Simulation summary

amorphous In-Ga oxide (In:Ga = 1:5), O atom (bonded to 3 Ga; 2.79 Å from the defect) at an O vacancy holding one H (charge +1; as H on metal; the missing O was bonded to 3 Ga; nearest metals Ga at 1.9 Å, Ga at 2.1 Å, Ga at 2.4 Å, Ga at 3.4 Å and Ga at 3.6 Å); r²SCAN (remark: such values missed their lab check; a learned potential made the glass; includes a lasting rearrangement of the glass); oxygen-17 quadrupolar coupling C_Q 5.48 MHz; electric-field-gradient (EFG) asymmetry η 0.33
aqueous Si-Ge scission with HF as the etching species (SiF3-Ge(SiH3)3 cluster for SiGe), extra explicit waters: 3, etchant: 1 M, mechanism: associative; ωB97M-V/SMD//B3LYP-D4 (remark: this method missed its lab check; in ωB97M-V/SMD it lies below a neighboring minimum, so is no barrier from that side); Gibbs energy of activation for TS1 measured from the separated reactants (Si-F formation and H transfer, 25 °C) 25.6 kJ/mol; ΔG(TS3) vs. separated reactants (Si–O formation, H transfer, 25 °C) 51.3 kJ/mol
ZrCl4(g) + 4 SiH4(g) → ZrSi2(s) + 2 SiCl2(g) + 8 H2(g); rev-vdW-DF2 (remark: this method missed its lab check, putting depositions too far uphill); reaction energy without zero-point or thermal corrections 2.67 eV; reaction free energy ΔG(T = 200 °C, p_i = 1 bar for each gas) -0.36 eV; reaction free energy ΔG(T = 300 °C, p_i = 1 bar for each gas) -0.92 eV; reaction free energy ΔG(T = 400 °C, p_i = 1 bar for each gas) -1.50 eV
amorphous In-Zn oxide (In:Zn = 5:1), In atom (neighbours O at 2.07, 2.09, 2.14, 2.15 and 2.24 Å; nearest metal Zn at 2.92 Å; 2.34 Å from the defect) at an O vacancy (charge +2; the missing O was bonded to 2 In and 1 Zn; nearest metals Zn at 2.3 Å, In at 2.3 Å, In at 2.5 Å, Zn at 3.0 Å and Zn at 3.1 Å); LAK on r2SCAN geometries (remark: such values missed their lab check, which had only other elements; a learned potential made the glass); nuclear quadrupole interaction constant C_Q(¹¹⁵In) 215 MHz; electric-field-gradient (EFG) asymmetry η 0.88
Ni(TMEDA)Cl2* + AlH(CH3)2* → Ni(TMEDA)Cl* + AlH(CH3)2Cl* on Al-terminated Ni2Al3(10-11), tmeda: tetramethylethylenediamine; rev-vdW-DF2 (remark: a lower path, on which other bonds change too, may exist; a much lower path may exist); length of the breaking Ni-Cl bond in the transition state 3.38 Å; Cl-Al separation at the saddle point for the nascent bond 3.72 Å; modulus of the imaginary harmonic frequency of the transition structure on a rigid slab 33 cm^-1; transition-state net Bader charge of the adsorbate -3.17 e; ZPE difference between transition state and initial state -0.02 eV
TaB2 in No. 191, In substitutional on Ta; RPBE on r2SCAN geometries (remark: not checked against measurements); defect formation energy of dissolved In, chemical potentials fixed by bulk In and bulk Ta 5.40 eV
rupture of the Al–O linkage of Al(OH)2(H2O)-OAl(OH)2(H2O) (a molecular model of Al2O3) in water on attack by HO2⁻ (whose O–O linkage stays intact), 3 additional explicit waters, etchant concentration 1 mol/L, via initial coordination of the entering group to the metal; r2SCAN-D4/SMD//B3LYP-D4 (remark: this method missed its lab check; the metal has fewer neighbors than in many solids, so may react far more easily than its film; the metal may hold too few waters; ωB97M-V's barriers on metals are below measured ones; forms with a further bridge, which can be much lower, were left out); overall free-energy barrier ΔG‡ (25 °C, largest climb from the reactants or any earlier minimum) 38.4 kJ/mol; common logarithm of the transition-state theory (TST) rate per bond per second in 1 molar etchant at 25 °C 6.1
Ru(CH3)Cp(CO)2 adsorbed on Ru(0001) precovered with 6.3 CH3 per nm², cell cross-section 1.59 nm^2; RPBE//rev-vdW-DF2 (remark: the same calculation in rev-vdW-DF2 missed its lab check on clean surfaces; the layer rearranges into a higher form than its reference, and a lower one may exist; the search may have missed a lower arrangement of the layer); adsorption energy, with more negative values meaning stronger binding 1.75 eV
α-quartz GeO2, Al substitutional on Ge complexed with an Y substitutional on Ge, charge -1, spin 1/2, about C1 symmetry, nucleus: O with 1 Al at 1.81 Å and 1 Y at 2.22 Å, with the most spin; HSE06; Fermi contact hyperfine coupling a_iso of ¹⁷O -38.4 MHz; ¹⁷O anisotropic HFCC A_aniso (A∥ = A_iso + 2A_aniso) -129 MHz; C_Q(¹⁷O) -15.9 MHz; EFG asymmetry (V_xx − V_yy)/V_zz 0.17; local spin population from Voronoi analysis 0.896 electrons; spin-up minus spin-down s occupation in the atom's PAW sphere 0.011 electrons
amorphous carbon-doped silicon oxide (SiCOH) with a methyl/Si molar ratio of one third (represented by Si30C10O55H30), reaction Si-O + HBr → Si-Br + H-O of one molecule with one Si-O bond, averaged over 3 representative bonds; rev-vdW-DF2 on r2SCAN+rVV10 geometries (remark: the same calculation in r2SCAN+rVV10 missed its lab check on reaction energies; the glass is a bond-switching model; at some sites the attacked bond doesn't fully break); reaction energy relative to the gas-phase molecule and the pristine glass (negative = exothermic) 1.20 eV
one Ar atom on free-standing monolayer 1H-WS2 with a vacancy of one W and three of its S neighbours (cut from the upper face); rev-vdW-DF2 on r2SCAN+rVV10 geometries (remark: r2SCAN+rVV10 missed its lab check on the few such cases measured; the defect has reconstructed, with an atom moved to another site); ΔE_ads for physisorption on the top side, negative when bound -0.143 eV; potential energy at the intrapore minimum (free-gas limit taken as zero) -0.136 eV
cubic BN, interstitial Ag; r2SCAN with HSE06 band edges (remark: a lower state may be missing; a charge may not be stable; a further charge may be stable); highest stable charge state 3 e
HfO2 in No. 29, La substitutional on Hf, charge +1, spin 1, about C1 symmetry, nucleus: O with 2 Hf at 2.02 to 2.13 Å, 1 O at 2.29 Å and 1 La at 2.49 Å, 2.29 Å from the atom with the most spin; HSE06 (remark: a lower, rearranged state exists; the defect's images may have set the spin's place; the electron may be partly the host's own); smallest-magnitude principal value of the ¹⁷O hyperfine tensor 6.46 MHz; principal component of A(¹⁷O) with the second-largest magnitude 7.05 MHz; ¹⁷O A-tensor eigenvalue of largest magnitude -83.4 MHz; core contribution to the ¹⁷O Fermi contact term 25.8 MHz
W2N in No. 141, freestanding [001]-oriented nanowire, 0.48 nm in diameter,, W8N4 per period, 12 atoms in total; RPBE on rescaled r2SCAN geometries (remark: not checked against measurements); energy per atom relative to the bulk crystal at 0 K 1.480 eV atom⁻¹; excess energy per unit nominal surface area at 0 K 2.34 J/m2
monoclinic Ga2O3, Li substitutional on Ga complexed with interstitial Li, charge 0, spin 1/2, on the Ga site with 4 O at a mean 1.84 Å, about C1 symmetry, nucleus: Ga with 4 O at 1.82 to 1.87 Å, 3.26 Å from the atom with the most spin; PBEsol on HSE06 geometries (remark: a lower, rearranged state exists); local spin population from Voronoi analysis -0.001 electrons
Ga-Zn-O in the amorphous phase (Ga:Zn at. ratio 1:1), Zn atom (bonded to 4 O; 3.61 Å from the defect) at interstitial H (charge -1; as a hydroxyl; nearest metals Zn at 2.3 Å, Zn at 2.5 Å, Zn at 2.6 Å, Zn at 2.6 Å and Ga at 2.8 Å); r²SCAN (remark: such values missed their lab check; a learned potential made the glass; metals trap two of the electrons); ⁶⁷Zn quadrupolar coupling constant C_Q 20.3 MHz; electric-field-gradient (EFG) asymmetry η 0.24